Simulation summary

r2SCAN with HSE06 band edges predicts that the Zn_Sr defect in SrZn2(AsO4)2 [P2_1/c, no. 14] (at the defect's most favorable μ limit) has a formation energy with Fermi level at valence band top (charge +1) of 0.12 eV.

r2SCAN with HSE06 band edges gives the Gd_Cu defect in BaCu6Ge2S8 [Pbcm, no. 57] (8e site, x = 0.44, y = 0.59, z = 0.55, in the growth limit that most favours the defect) (remark: further charges may be stable) a formation energy with Fermi level at valence band top (charge +2) of 0.29 eV.

r2SCAN with HSE06 band edges gives Al on Zn's site in Zn3InGaO6 [R3m] (site 3a at 0 0 0.12, in the growth that favours it most) (remark: further charges may be stable) a formation energy with Fermi level at valence band top (charge 0) of 0.37 eV.

r2SCAN with HSE06 band edges predicts that Ga on Na's site in Na2Ga2GeO6 [C2/m] (in the growth that favours it most) (remark: further charges may be stable) has a formation energy with Fermi level at valence band top (charge +1) of -0.27 eV.

r2SCAN with HSE06 band edges gives the Ba_Ca defect in Ba3Ca2Si2N6 [C2/c, no. 15] (at the defect's most favorable μ limit) a formation energy with Fermi level at valence band top (charge +1) of 0.22 eV, a formation energy with Fermi level at valence band top (charge 0) of 0.33 eV and a formation energy with Fermi level at valence band top (charge -2) of 5.75 eV.

r2SCAN+rVV10 with HSE06 band edges gives the Mn_In defect in InAs (at the defect's most favorable μ limit) a formation energy with Fermi level at valence band top (charge 0) of 1.05 eV and a formation energy with Fermi level at valence band top (charge -1) of 1.21 eV.

r2SCAN with HSE06 band edges gives the W_Ta defect in double perovskite Ba2ScTaO6 [Fm-3m, no. 225] (at the defect's most favorable μ limit) (remark: further charges may be stable) a formation energy with Fermi level at valence band top (charge +1) of -3.42 eV, a formation energy with Fermi level at valence band top (charge 0) of 0.43 eV, a formation energy with Fermi level at valence band top (charge -1) of 4.58 eV, a formation energy with Fermi level at valence band top (charge -2) of 8.94 eV and a formation energy with Fermi level at valence band top (charge -3) of 14.44 eV.

r2SCAN with HSE06 band edges gives the V_Sn defect in SrSnO3 [Imma, no. 74] (at the defect's most favorable μ limit) (remark: The perfect crystal gains by a distortion that a defect or a carrier set off in another calculation, so it is probably unstable at 0 K, and these numbers are for the undistorted form) a formation energy with Fermi level at valence band top (charge -3) of 11.62 eV and a formation energy with Fermi level at valence band top (charge -4) of 13.47 eV.

r2SCAN with HSE06 band edges predicts that the F_O defect in rhombohedral LiNbO3 [R3c, no. 161] (at the defect's most favorable μ limit) (remark: further charges may be stable) has a formation energy with Fermi level at valence band top (charge 0) of 0.80 eV.

r2SCAN with HSE06 band edges predicts that Fe on Mg's site in MgHgO2 [R-3m] (in equilibrium with the phases into which the crystal would decompose) has a formation energy with Fermi level at valence band top (charge +3) of -2.16 eV, a formation energy with Fermi level at valence band top (charge +2) of -2.17 eV, a formation energy with Fermi level at valence band top (charge +1) of -1.56 eV and a formation energy with Fermi level at valence band top (charge 0) of 1.20 eV.

r2SCAN with HSE06 band edges gives the C_O defect in Ba2Nb2O7 [Cmc2_1, no. 36] (at (0, 0.4, 0.28) on Wyckoff site 4a, growth optimized to form this defect) (remark: further charges may be stable) a formation energy with Fermi level at valence band top (charge +3) of -3.78 eV, a formation energy with Fermi level at valence band top (charge +1) of 1.88 eV, a formation energy with Fermi level at valence band top (charge 0) of 4.85 eV, a formation energy with Fermi level at valence band top (charge -1) of 7.59 eV and a formation energy with Fermi level at valence band top (charge -2) of 10.21 eV.

r2SCAN with HSE06 band edges gives the Mn_Cu defect in chalcopyrite CuInS2 [I-42d, no. 122] (at the defect's most favorable μ limit) (remark: further charges may be stable) a formation energy with Fermi level at valence band top (charge +1) of -0.55 eV.

r2SCAN with HSE06 band edges gives Na on C's site in 4H-SiC [P63mc] (site 2b at 1/3 2/3 0.44, in the growth that favours it most) a formation energy with Fermi level at valence band top (charge +3) of 4.16 eV, a formation energy with Fermi level at valence band top (charge +2) of 5.30 eV, a formation energy with Fermi level at valence band top (charge +1) of 7.33 eV, a formation energy with Fermi level at valence band top (charge -1) of 11.89 eV and a formation energy with Fermi level at valence band top (charge -2) of 15.35 eV.

r2SCAN with HSE06 band edges predicts that the Ti_Nb defect in Nb2MoO8 [P1, no. 1] (at (0, 0, 0) on Wyckoff site 1a, growth optimized to form this defect) has a formation energy with Fermi level at valence band top (charge +2) of -1.01 eV and a formation energy with Fermi level at valence band top (charge -1) of 2.82 eV.

r2SCAN with HSE06 band edges predicts that the O_i defect in cubic La2O3 [Ia-3, no. 206] (at the defect's most favorable μ limit) has a formation energy with Fermi level at valence band top (charge +2) of 0.90 eV.

r2SCAN with HSE06 band edges gives the Cl_O defect in PbTi2O6 [C2/m, no. 12] (Wyckoff 4i, x = 0.35, y = 0, z = 0.89, at equilibrium with the decomposition phases) (remark: further charges may be stable) a formation energy with Fermi level at valence band top (charge +1) of -0.26 eV.

r2SCAN with HSE06 band edges gives interstitial In in In6WO12 [R-3] (in the growth that favours it most) a formation energy with Fermi level at valence band top (charge +3) of -5.57 eV.

r2SCAN with HSE06 band edges predicts that the Cl_O defect in Tm2Ti2O7 [Fd-3m, no. 227] (Wyckoff site 48f, x = 0.42, y = 0.12, z = 0.12, optimal growth conditions for forming this defect) (remark: further charges may be stable) has a formation energy with Fermi level at valence band top (charge +1) of -1.15 eV.

r2SCAN+rVV10 with HSE06 band edges gives the F_i defect in Nb2OF8 [P2/c, no. 13] (at the defect's most favorable μ limit) a formation energy with Fermi level at valence band top (charge +1) of 0.43 eV.

r2SCAN with HSE06 band edges predicts that the Mn_Zn defect in ZnAl2O4 spinel [Fd-3m, no. 227] (at the defect's most favorable μ limit) has a formation energy with Fermi level at valence band top (charge 0) of 0.03 eV.

r2SCAN with HSE06 band edges predicts that the Ba_Ca defect in Ba2Ca(BO3)2 [C2/m, no. 12] (at the defect's most favorable μ limit) has a formation energy with Fermi level at valence band top (charge 0) of 0.93 eV, a formation energy with Fermi level at valence band top (charge -1) of 6.43 eV and a formation energy with Fermi level at valence band top (charge -2) of 12.37 eV.

r2SCAN with HSE06 band edges predicts that Nb on Zr's site in SrZr6O2F22 [P63mc] (site 6c at 0.17 0.83 0.38, in the growth that favours it most) (remark: The perfect crystal gains by a distortion that a defect or a carrier set off in another calculation, so it is probably unstable at 0 K, and these numbers are for the undistorted form) has a formation energy with Fermi level at valence band top (charge +1) of -3.64 eV, a formation energy with Fermi level at valence band top (charge 0) of 0.89 eV and a formation energy with Fermi level at valence band top (charge -1) of 6.86 eV.

r2SCAN with HSE06 band edges gives the V_Hf defect in ordered Hf0.75Zr0.25O2 [I-42m, no. 121] (4d position, fractional coordinates 0, 0.5, 0.25, optimal growth conditions for forming this defect) (remark: From another starting structure this defect rearranged the whole cell, so a lower form exists, its energies are upper limits, and its levels may be wrong) a formation energy with Fermi level at valence band top (charge 0) of 5.76 eV and a formation energy with Fermi level at valence band top (charge -4) of 12.87 eV.

r2SCAN with HSE06 band edges gives interstitial Cl in Ba5Re3O15Cl [P63cm] (in the growth that favours it most) a formation energy with Fermi level at valence band top (charge +1) of 0.99 eV.